DFT results

CrO5P [P42/mbc] was studied in r2SCAN+U, where its max. atomic moment equals 0.82 μ_B, its volume magnetization μ0M equals 0.00 T and its magnetic energy difference ΔE = E_other − EFM (lowest-energy other order) equals -1 meV per magnetic atom.
CrBaS3 [Immm] was studied in r2SCAN, where its max. atomic moment equals 1.45 μ_B, its volume magnetization μ0M equals 0.00 T and its magnetic energy difference ΔE = E_other − EFM (lowest-energy other order) equals -145 meV per magnetic atom.
MnFeV2O6 [P1] was studied in r2SCAN+U, where its max. atomic moment equals 4.05 μ_B, its volume magnetization μ0M equals 0.00 T and its magnetic energy difference ΔE = E_other − EFM (lowest-energy other order) equals -9 meV per magnetic atom.
Within r2SCAN+rVV10, WMnCu2Te5 [P3] (remark: the magnetic order is undecided) is found to have a max. atomic moment of 4.14 μ_B, a volume magnetization μ0M of 0.19 T, a magnitude of the spin polarization at the Fermi level of 39 % and a magnetic energy difference ΔE = E_other − EFM (lowest-energy other order) of 0.0 meV per magnetic atom.
Sc4ZrN2 [I4/mmm] was studied in r2SCAN, where its max. atomic moment equals 0.43 μ_B, its volume magnetization μ0M equals 0.00 T, its magnitude of the spin polarization at the Fermi level equals 0.00 % and its magnetic energy difference ΔE = E_other − EFM (lowest-energy other order) equals -20 meV per magnetic atom.
Within r2SCAN, CoMgC [P42/mmc] is found to have a max. atomic moment of 1.23 μ_B, a volume magnetization μ0M of 0.00 T, a magnitude of the spin polarization at the Fermi level of 0.00 % and a magnetic energy difference ΔE = E_other − EFM (lowest-energy other order) of -156 meV per magnetic atom.
Within r2SCAN+U, VCuF3 [P3] is found to have a max. atomic moment of 2.18 μ_B, a volume magnetization μ0M of 0.33 T, a magnitude of the spin polarization at the Fermi level of 47 % and a magnetic energy difference ΔE = E_other − EFM (lowest-energy other order) of -9 meV per magnetic atom.
CoFe4B3 [I4/mcm] was studied in PBEsol, where its max. atomic moment equals 1.67 μ_B, its volume magnetization μ0M equals 1.25 T, its magnitude of the spin polarization at the Fermi level equals 38 % and its magnetic energy difference ΔE = E_other − EFM (lowest-energy other order) equals 26 meV per magnetic atom.
Within r2SCAN, Sc5C3As [Cmcm] (remark: the magnetic order is undecided) is found to have a max. atomic moment of 0.17 μ_B and a magnetic energy difference ΔE = E_other − EFM (lowest-energy other order) of -3 meV per magnetic atom.
Within r2SCAN+rVV10, Ti9Rh7Bi8 [F-43m] (remark: the magnetic order is undecided) is found to have a max. atomic moment of 1.47 μ_B and a volume magnetization μ0M of 0.12 T.
Within r2SCAN+rVV10, IrBi2O5 [C2/c] (remark: the magnetic order is undecided) is found to have a max. atomic moment of 0.26 μ_B, a volume magnetization μ0M of 0.00 T, a magnitude of the spin polarization at the Fermi level of 0.00 % and a magnetic energy difference ΔE = E_other − EFM (lowest-energy other order) of -1 meV per magnetic atom.
Within r2SCAN, V3O4 [Fdd2] is found to have a max. atomic moment of 1.58 μ_B and a magnitude of the spin polarization at the Fermi level of 0.00 %.